InAl₃Sb₄ (P4̄3m), pressurized to 3 GPa; evGW0@r2SCAN; calculated band gap E_g 1.53 eV
MgZn5Te6 (P3m1), +1.6% biaxial strain in the (10-10) plane; HSE06; calculated band gap E_g 2.07 eV